DFT results

Formula & Symmetry & System & Method & Mean distance to the nearest neighbour [Å] & Height between the outermost atoms [Å] & Mean spacing of the layers [Å] \\
\hline
WSeTe & R3m & sheet, 2 layers & PBE+D3(BJ) & 2.605 & 10.20 & 6.684 \\